First-principles data

Compound & Symmetry & Case & Functional & Shortest carbon-iron distance [Å] & C offset from the nearest ideal Fe position [Å] & C hop length [Å] \\
\hline
Fe (elemental iron) & #229 & interstitial carbon diffusion, ferromagnetic phase, highest saddle-point configuration of the 3D diffusion pathway, 4 Fe in the first shell of C & RPBE & 1.83 & 1.60 & 1.43 \\